the reaction Al(CH3CH(CH2)CH3)* + H* → Al* + CH3CH(CH3)CH3* on Al/Rh-terminated RhAl(110) was studied in r2SCAN+rVV10//rev-vdW-DF2 (remark: this method puts whole depositions too far uphill), where its energy of reaction with all species adsorbed separately equals 0.57 eV.

One impact of a neutral 25 eV H atom on rearranged form of amorphous SiO2 with F (incident along the normal, aimed at a point 0.1 Å from the highest Si atom, on a line that passes 0.89 Å from F 0.8 Å above the top and 0.10 Å from Si 0.4 Å below the top, slab at 0 K, depths below the host's highest atom, negative above it) was studied in r2SCAN molecular dynamics (remark: one trajectory, not a mean; a learned potential made the glass), where its kinetic energy (KE) of the bombarding particle after 5.6 fs equals 5.56 eV, its kinetic energy (KE) of the bombarding particle after 6.4 fs equals 16.53 eV, its kinetic energy (KE) of the bombarding particle after 7.4 fs equals 21.62 eV, its kinetic energy (KE) of the bombarding particle after 8.4 fs equals 22.54 eV, its kinetic energy (KE) of the bombarding particle after 9.3 fs equals 22.78 eV and its kinetic energy (KE) of the bombarding particle after 10.3 fs equals 22.81 eV.

The reaction GeH3Cl(g) → GeH3* + Cl* (dissociative adsorption) at the two atoms of one dimer (bare Si and bare Si) on (2×1)-reconstructed Si(001) slab with the remaining surface sites capped by Cl atoms (periodic cell with a 2.36 nm² cross section) was studied in r2SCAN+rVV10, where its ΔE_ZPE for the forward barrier from the adsorbed state equals -0.02 eV, its zero-point energy correction to the transition-state energy relative to the separated reactants equals 0.01 eV, its ΔZPE_ads (pre-reaction state) equals 0.03 eV and its zero-point correction to the reaction energy (from the separated reactants to the product) equals 0.04 eV.

Within transition-state theory with Eckart tunneling on ωB97M-V//ωB97X-D3(BJ), the gas-phase reaction Zr(N(CH3)2)4 + Si(NH2)4 → Zr(NHSi(NH2)3)(N(CH3)2)3 + HN(CH3)2 (second reactant: a molecular model of an amino group; surface modeled: silicon nitride) (remark: not checked against measurements; another of the model's groups binds in the highest saddle, which may lie too low; overstated, as the saddle lies below the reactants) is found to have a log10 of the bimolecular rate constant in cm³/(molecule·s) at 100 °C (high-pressure limit) of -13.7, a log10 of the bimolecular rate constant in cm³/(molecule·s) at 200 °C (high-pressure limit) of -14.2, a log10 of the bimolecular rate constant in cm³/(molecule·s) at 300 °C (high-pressure limit) of -14.5 and a log10 of the bimolecular rate constant in cm³/(molecule·s) at 400 °C (high-pressure limit) of -14.7.

Within HSE06 ΔSCF on r2SCAN geometries, an In atom (with a share of the trapped electrons; neighbours O at 2.18, 2.21 and 2.21 Å; nearest metal Zn at 2.65 Å; 3.98 Å from the defect) at an O vacancy holding one H (charge -1; as H on metal; the missing O was bonded to 2 In and 2 Zn; nearest metals Zn at 1.8 Å, Zn at 1.9 Å, In at 2.1 Å, In at 2.5 Å and Zn at 3.6 Å) in amorphous mixed oxide of indium, gallium and zinc in the atomic proportions 4:2:3 (remark: not checked against measurements; a learned potential made the glass; it may ionize in a larger cell; metals trap two of the electrons, and in HSE06 such forms are almost never as stable as charge +1; without the cell's charged background, about 0.2 eV higher per unit of positive charge) is found to have a XPS chemical shift ΔE_b of the In 3d level relative to its mean in the defect-free film of -0.38 eV.

The reaction HfCp(NMe2)3 → Hf(C5H5)(NMe2)2* + NMe2* (HfCp(NMe2)3 = (cyclopentadienyl)tris(dimethylamido)hafnium) at a full inhibitor layer of diethyl sulfide (bound by Et2S → C4H9S* + ½ H2; 2.7 per nm²), less one molecule per cell, on bare Cu(111) (1.48 nm² cell, gas at 10 Pa) was studied in transition-state theory on optB88-vdW//r2SCAN+rVV10 (remark: not checked against measurements; an unconfirmed saddle; the inhibitors move aside, over an unknown barrier; the product can fall back, so it assumes a further step that takes 1 s; with estimated vibrations), where its log10(r_net / s⁻¹) per site at 150 °C, competing reactions neglected equals -21.5, its log10(r_net / s⁻¹) per site at 250 °C, competing reactions neglected equals -20.7 and its log10(r_net / s⁻¹) per site at 350 °C, competing reactions neglected equals -20.1.

Within r2SCAN with HSE06 band edges, interstitial W in CuAu-I Ga₀.₅Al₀.₅As (ordered phase of the alloy, optimal growth conditions for incorporation, W chemical potential 0 eV relative to its elemental reference) (remark: a lower state may be missing; the defect may not keep this charge in a larger cell; not checked against measurements) is found to have a formation energy at the VBM for charge state -1 of 7.07 eV.

the electron-impact fragmentation of TaOBr gas into the cation TaO⁺ and the atomic anion Br⁻ was studied in r2SCAN-D4//ωB97X-D3(BJ) (remark: not checked against measurements; a ground state's spin is unsure), where its thermochemical reaction threshold ΔE(0 K) equals 8.48 eV.

Within r2SCAN+rVV10//rev-vdW-DF2, the elementary step CCHCHCHCHC* → 2CHCHC* on the Ru(10-15) surface (remark: the same calculation in rev-vdW-DF2 missed its lab check) is found to have an energy barrier for the surface reaction from the adsorbed initial state of 0.71 eV.

Within PBEsol on rescaled r2SCAN geometries, S trapped at a vacancy of Al in IrAl (space group Pm-3m) (S next to 6 Ir and 2 Al, including the vacancy's formation, S taken from H2S with release of H2, removed Al referred to the pure element) (remark: not checked against measurements; the real crystal is probably full of vacancies, unlike this ideal one) is found to have a heat of solution without zero-point correction of 4.44 eV and a ZPE-corrected solution energy (ZPE from r2SCAN) of 4.35 eV.

Within r2SCAN, the 13 O atoms (those within 4 Å of the defect) at an O vacancy (charge 0; the missing O was bonded to 2 In and 1 Ga; nearest metals In at 1.7 Å, In at 1.8 Å, Ga at 2.2 Å, Ga at 2.9 Å and In at 3.4 Å) in a-InGaZnO₄ at a low density of 5.24 g/cm³ (remark: not checked against measurements; a learned potential made the glass) is found to have a mean O 1s binding energy shift in the initial-state approximation, relative to the same atoms without the defect of -0.27 eV.

Within transition-state theory on r2SCAN+rVV10, HfCl4 adsorbed on a full inhibitor layer of pyridine (bound by pyridine → C5H4N* + ½ H2; 4.6 per nm²) on bare Mo(110) (1.54 nm² cell) (remark: not checked against measurements; with estimated vibrations) is found to have a base-10 logarithm of the rate constant for desorption of the intact molecule in s⁻¹ at 150 °C of 12.7.